First-principles data

| crystal | space group | method | fractional change in magnetic moment per fractional change in volume | bulk modulus B [GPa] |
|---|---|---|---|---|
| Y4GaSi3 | Pmm2 | r²SCAN | -1.09 | 87.4 |
| Fe6TiGe6 | No. 191 | r²SCAN | 0.84 | 141 |
| PuNi3-type Ni3Y | - | r²SCAN | 2.13 | 144 |
| TlYbSe2 | R-3m | r2SCAN+rVV10 | 0.42 | 44.0 |
| Ga2Ti6N | No. 123 | r²SCAN | 2.66 | 141 |
| PtCuO4 | No. 109 | r²SCAN | 0.22 | 218 |
| Fe3Mn3Si2 | No. 160 | r²SCAN | 1.03 | 138 |
| VCo6Ga | P4/mmm | r²SCAN | 1.72 | 142 |
| RhCoTi6 | No. 139 | r²SCAN | 3.21 | 138 |
| Fe4BaP12 | No. 204 | r²SCAN | 3.48 | 140 |
| AlMn3B4 | No. 47 | r²SCAN | 2.34 | 137 |
| Pt4CoFe5 | No. 47 | r²SCAN | 0.38 | 209 |